rhombohedral LaZr3F15 (R3m) by r2SCAN → formation energy -4.12 eV/atom
quadruple perovskite TbCu3Fe4O12 by r2SCAN+U → formation energy -1.57 eV/atom